Simulation summary

At the PBEsol ΔSCF on r²SCAN+rVV10 geometries level, a C atom (in CHO2; bonded to H and 2 O) of reacted HCOOH (split into CHO2 (on Ga) and H (on O)) on OH-terminated β-Ga2O3(010) with 5.8 terminal and 5.8 bridging hydroxyls per nm² (adsorption density 0.73 nm⁻²) (remark: its lab check passed, but had no case like this; other products may be lower; less sure, as electrons probably drifted into a level that the hole pulls down) shows a binding energy E_b of the carbon 1s level with respect to the vacuum level of the surface without adsorbates (calibrated to one measured line) of 293.54 eV.
At the PBEsol ΔSCF on r²SCAN+rVV10 geometries level, a C atom (in C5H5Mg; bonded to H, 2 C and Mg; one of 5 alike) of reacted MgCp2 (split into C5H5Mg (on Pd) and C5H5 (on Pd)) on clean Pd(111) surface (adsorption density 0.95 nm⁻²) (remark: its lab check passed, but had no case like this; other products may be lower; a charge-transfer final state, so the main line may lie higher) shows a C 1s core-level binding energy (CLBE, Fermi-level reference, aligned to one measured peak) of 284.06 eV.
At the PBEsol ΔSCF on r²SCAN+rVV10 geometries level, a C atom (bonded to 3 H and Si; one of 3 alike) of intact adsorbed SiMe3(OH) on clean NiSi(010) slab (Miller indices referred to the Pnma cell with b shortest) (adsorption density 0.89 nm⁻²) (remark: its lab check passed, but had no case like this; the thin slab distorts; the surface is metastable, as it has a lower form; the hole is probably overscreened in this small cell) shows a C 1s core-level binding energy (CLBE, Fermi-level reference, aligned to one measured peak) of 284.69 eV.
At the PBEsol ΔSCF on r²SCAN+rVV10 geometries level, a C atom (in C3H9Si; bonded to 3 H and Si; one of 3 alike) of the adsorbed product of the step N-H* + SiMe3(NMe2) → N-SiMe3* + HNMe2 on θ-TaN(0001), with a full layer of NH in the places of the next N (adsorption density 1.12 nm⁻²) (remark: its lab check passed, but had no case like this; an idealized termination; the program warned about the relaxation's electronic state; the slab is probably too thin, so it may be 0.4 eV off; the product may have lower forms; the hole is probably overscreened in this small cell) shows a C 1s core-level binding energy (CLBE, Fermi-level reference, aligned to one measured peak) of 284.64 eV.
According to PBEsol ΔSCF on r²SCAN+rVV10 geometries, a surface C atom (bonded to 3 H, and to C of the adsorbate; 1.0 Å below the adsorbate-free surface's top heavy atom) beside reacted CH2 (turned into C2H5 (with CH3 from the slab, on Si)) on α-cristobalite SiO2(101) with 2.4 OSiMe3 and 2.4 OH per nm² (coverage 0.61 per nm²) (remark: its lab check passed, but had no case like this; one of several forms of this termination; other products may be lower) has a binding energy E_b of the carbon 1s level with respect to the vacuum level of the surface without adsorbates (calibrated to one measured line) of 289.38 eV.
At the PBEsol ΔSCF on r²SCAN+rVV10 geometries level, a C atom (bonded to 3 H and C) of intact adsorbed acetic acid on bare 4H-SiC(11-20) (coverage 0.93 per nm²) (remark: at best metastable, as a reacted form is lower) shows a binding energy E_b of the carbon 1s level with respect to the vacuum level of the surface without adsorbates (calibrated to one measured line) of 290.02 eV and an E_B(C 1s) − E_B(substrate C 1s) of 1.92 eV.
At the r²SCAN ΔSCF on r²SCAN+rVV10 geometries level, a C atom (bonded to 3 C, and to O of the surface) of intact adsorbed (1,3-cyclohexadiene)(methylcyclopentadienyl)iridium on Ir(111)-(2×2) with 0.25 ML of O in fcc sites (adsorption density 0.98 nm⁻²) (remark: its lab check passed, but had no case like this; partly dissociated, with a bond stretched by over 18%; a bond of the surface opens) shows a C 1s core-level binding energy (CLBE, Fermi-level reference, aligned to one measured peak) of 285.35 eV.
According to r²SCAN ΔSCF on r²SCAN+rVV10 geometries, a C atom (in C12H29N3Ta; bonded to 2 H, N and C; one of 4 alike) of the adsorbed product of the step O-H* + Ta(NtBu)(NEt2)3 → O-Ta(NtBu)(NEt2)2* + HNEt2 on surface-hydroxylated m-HfO2(-111) (2.3 OH_t and 2.3 OH_br per nm²) (adsorption density 0.76 nm⁻²) (remark: its lab check passed, but had no case like this; the product may have lower forms) has a binding energy E_b of the carbon 1s level with respect to the vacuum level of the surface without adsorbates (calibrated to one measured line) of 290.38 eV.
According to r²SCAN ΔSCF on r²SCAN+rVV10 geometries, a C atom (in a molecule with no bond to the surface; bonded to 3 H and O; one of 3 alike) of intact adsorbed Si(nPr)(OMe)3 on β-Si3N4(0001) (6.0 NH2/nm², 6.0 NH/nm²) (adsorption density 0.67 nm⁻²) (remark: its lab check passed, but had no case like this) has a binding energy E_b of the carbon 1s level with respect to the vacuum level of the surface without adsorbates (calibrated to one measured line) of 291.41 eV.
According to PBEsol ΔSCF on r²SCAN+rVV10 geometries, a C atom (bonded to 3 H and Ga; C-Ga 2.00 Å; one of 2 alike) of intact adsorbed GaMe3 on hydroxylated m-ZrO2(-111) at a bridging OH coverage of 4.5 nm⁻² (adsorption density 0.75 nm⁻²) (remark: its lab check passed, but had no case like this; a bond of the surface opens) has a binding energy E_b of the carbon 1s level with respect to the vacuum level of the surface without adsorbates (calibrated to one measured line) of 287.90 eV.
At the HSE06 ΔSCF on r²SCAN+rVV10 geometries level, a C atom (in a molecule with no bond to the surface; bonded to H, C and N; C-C 1.37 Å, C-N 1.38 Å) of intact adsorbed imidazole on Si(100)-(2×1), with one OH and one H on each dimer, and every OH on the same side of the row (coverage 0.85 per nm²) (remark: the surface is metastable, as it has a lower form) shows a binding energy E_b of the carbon 1s level with respect to the vacuum level of the surface without adsorbates (calibrated to one measured line) of 290.73 eV.
At the HSE06 ΔSCF on r²SCAN+rVV10 geometries level, a C atom (in C4H10Al; bonded to 2 H, C and Al; C-C 1.54 Å, C-Al 2.07 Å) of reacted AlEt3 (split into C4H10Al (on O) and C2H5 (on Zn)) on hydroxylated wz-ZnO(0001) (5.6 μ-OH nm⁻²) (adsorption density 0.92 nm⁻²) (remark: its lab check passed, but had no case like this; the slab has an unscreened polarization field; the slab's own field lowers the top's lines by roughly 0.2 eV against the substrate's; other products may be lower) shows a binding energy E_b of the carbon 1s level with respect to the vacuum level of the surface without adsorbates (calibrated to one measured line) of 287.16 eV.
According to PBEsol ΔSCF on r²SCAN+rVV10 geometries, a C atom (in C2H6In; bonded to 3 H and In; one of 2 alike) of the adsorbed product of the step InMe3 → InMe2* + Me* on clean Cu(111) surface (adsorption density 1.14 nm⁻²) (remark: its lab check passed, but had no case like this; the product may have lower forms) has a C 1s core-level binding energy (CLBE, Fermi-level reference, aligned to one measured peak) of 283.15 eV.
At the PBEsol ΔSCF on r²SCAN+rVV10 geometries level, a C atom (bonded to 2 H, N and C; one of 4 alike) of intact adsorbed Hf(NEtMe)4 on a-Al2O3 (7.2 OH/nm²) (adsorption density 0.45 nm⁻²) (remark: its lab check passed, but had no case like this; one small patch, and a learned potential made the glass; the surface is metastable, as it has a lower form; at best metastable, as a reacted form is lower) shows a binding energy E_b of the carbon 1s level with respect to the vacuum level of the surface without adsorbates (calibrated to one measured line) of 290.55 eV.
According to r²SCAN ΔSCF on r²SCAN+rVV10 geometries, a C atom (in C2H6N; bonded to 3 H and N; one of 2 alike) of reacted Sn(NMe2)4 (split into C6H18N3Sn (on Ge) and C2H6N (on Ge)) on Ge(100)-p(2×2) (clean, buckled dimers) (adsorption density 0.78 nm⁻²) (remark: its lab check passed, but had no case like this; other products may be lower) has a binding energy E_b of the carbon 1s level with respect to the vacuum level of the surface without adsorbates (calibrated to one measured line) of 289.86 eV.
At the RPBE ΔSCF on r²SCAN+rVV10 geometries level, a C atom (bonded to O and Mo; one of 3 alike) of intact adsorbed Mo(CO)6 on clean Pt(111) surface (adsorption density 0.94 nm⁻²) (remark: its lab check passed, but had no case like this; at best metastable, as a reacted form is lower) shows a C 1s core-level binding energy (CLBE, Fermi-level reference, aligned to one measured peak) of 285.62 eV.
According to r²SCAN ΔSCF on r²SCAN+rVV10 geometries, a C atom (in C2H6N; bonded to 3 H and N; C-N 1.45 Å) of the adsorbed product of the step Hf(NMe2)3* → Hf(NMe2)2* + NMe2* (earlier: Hf(NMe2)4 dissociates at its bond to NMe2) on clean TiN(100) (adsorption density 0.86 nm⁻²) (remark: its lab check passed, but had no case like this; the program warned about the relaxation's electronic state; the product may have lower forms; the hole is probably overscreened in this small cell) has a C 1s core-level binding energy (CLBE, Fermi-level reference, aligned to one measured peak) of 285.33 eV.
At the r²SCAN ΔSCF on r²SCAN+rVV10 geometries level, a C atom (in C2H5; bonded to 3 H and C) of reacted ZnEt2 (split into C2H5ClZn (with Cl from the slab, on Cl) and C2H5 (on Ge)) on (2×1)-reconstructed Si0.5Ge0.5(100) with each dimer atom capped by a single Cl (adsorption density 0.82 nm⁻²) (remark: its lab check passed, but had no case like this; one random arrangement of the alloy; other products may be lower) shows a binding energy E_b of the carbon 1s level with respect to the vacuum level of the surface without adsorbates (calibrated to one measured line) of 289.79 eV.
According to PBEsol ΔSCF on r²SCAN+rVV10 geometries, a C atom (in C4H13N2OSn; bonded to 3 H and N; C-N 1.48 Å; one of 2 alike) of the adsorbed product of the step O-Sn(NMe2)3* + H2O → O-Sn(NMe2)2(OH)* + HNMe2 (earlier: Sn(NMe2)4 binds at O-H and loses NMe2 as HNMe2) on a-InGaZnO4 (6.9 OH/nm²) (adsorption density 0.86 nm⁻²) (remark: its lab check passed, but had no case like this; one small patch, and a learned potential made the glass; the surface is metastable, as it has a lower form; the product may have lower forms) has a binding energy E_b of the carbon 1s level with respect to the vacuum level of the surface without adsorbates (calibrated to one measured line) of 290.14 eV.
According to PBEsol ΔSCF on r²SCAN+rVV10 geometries, a C atom (in C5HF6O2; bonded to O and 2 C; one of 2 alike) of reacted hexafluoroacetylacetone (enol) (split into C5HF6O2 (on In) and H (on O)) on fluorinated (111)-oriented bixbyite In2O3 surface with 3.4 μ-F per nm² (adsorption density 0.56 nm⁻²) (remark: its lab check passed, but had no case like this; other products may be lower; less sure, as electrons probably drifted into a level that the hole pulls down) has a binding energy E_b of the carbon 1s level with respect to the vacuum level of the surface without adsorbates (calibrated to one measured line) of 292.90 eV.
According to PBEsol ΔSCF on r²SCAN+rVV10 geometries, a C atom (bonded to 3 H and N; one of 4 alike) of intact adsorbed SiH2(NMe2)2 on bare Mo(110) (coverage 0.89 per nm²) (remark: its lab check passed, but had no case like this) has a C 1s core-level binding energy (CLBE, Fermi-level reference, aligned to one measured peak) of 285.73 eV.
At the r²SCAN ΔSCF on r²SCAN+rVV10 geometries level, a C atom (in C4H11NSi; bonded to 3 H and C; 1.7 Å above the adsorbate-free surface's top heavy atom) of reacted SiH3(NEt2) (split into C4H11NSi (on O and Ru) and 2 × H (on Ru)) on O(2×2)/Ru(0001) surface with hcp-site O at 1/4 ML coverage (adsorption density 0.99 nm⁻²) (remark: its lab check passed, but had no case like this; other products may be lower) shows a C 1s core-level binding energy (CLBE, Fermi-level reference, aligned to one measured peak) of 284.50 eV.
At the PBEsol ΔSCF on r²SCAN+rVV10 geometries level, a C atom (bonded to 3 H and C; one of 2 alike) of intact adsorbed iPrOH on clean Cu2O(111) (adsorption density 0.81 nm⁻²) (remark: its lab check passed, but had no case like this; another termination may be more stable; the surface is metastable, as it has a lower form; includes a rearrangement of the slab) shows a binding energy E_b of the carbon 1s level with respect to the vacuum level of the surface without adsorbates (calibrated to one measured line) of 290.23 eV.
According to PBEsol ΔSCF on r²SCAN+rVV10 geometries, a C atom (bonded to 3 H and Si; one of 2 alike) of intact adsorbed SiMe2Cl2 on clean Rh(111) surface (adsorption density 1.01 nm⁻²) (remark: its lab check passed, but had no case like this; at best metastable, as a reacted form is lower; the hole is probably overscreened in this small cell) has a C 1s core-level binding energy (CLBE, Fermi-level reference, aligned to one measured peak) of 284.46 eV.
According to r²SCAN ΔSCF on r²SCAN+rVV10 geometries, a C atom (in C6O5W; bonded to O and W, and to N of the surface) of reacted W(CO)6 (split into C6O5W (on Ga and N) and O (on Ga)) on bare GaN(10-10) (coverage 1.01 per nm²) (remark: its lab check passed, but had no case like this; other products may be lower; less sure, as electrons probably drifted into a level that the hole pulls down) has a binding energy E_b of the carbon 1s level with respect to the vacuum level of the surface without adsorbates (calibrated to one measured line) of 291.55 eV.
At the PBEsol ΔSCF on r²SCAN+rVV10 geometries level, a C atom (in C4H10AlO; bonded to H, O and 2 C) of the adsorbed product of the step AlMe2(OiPr) → AlMe(OiPr)* + Me* on clean Al(111) surface (adsorption density 0.91 nm⁻²) (remark: its lab check passed, but had no case like this; the product may have lower forms) shows a C 1s core-level binding energy (CLBE, Fermi-level reference, aligned to one measured peak) of 286.86 eV.
At the PBEsol ΔSCF on r²SCAN+rVV10 geometries level, a C atom (in C5H12AlO; bonded to 3 H and C) of reacted AlMe2(OiPr) (split into C5H12AlO (on Ta) and H (on Ta)) on bare Ta(110) (coverage 0.81 per nm²) (remark: its lab check passed, but had no case like this; other products may be lower) shows a C 1s core-level binding energy (CLBE, Fermi-level reference, aligned to one measured peak) of 285.19 eV.
At the PBEsol ΔSCF on r²SCAN+rVV10 geometries level, a C atom (bonded to 3 H and C; one of 2 alike) of intact adsorbed acetylacetone (enol) on bare In0.5Ga0.5As(110) (coverage 0.69 per nm²) (remark: its lab check passed, but had no case like this; the alloy is an ordered stand-in; less sure, as electrons probably drifted into a level that the hole pulls down) shows a binding energy E_b of the carbon 1s level with respect to the vacuum level of the surface without adsorbates (calibrated to one measured line) of 290.26 eV.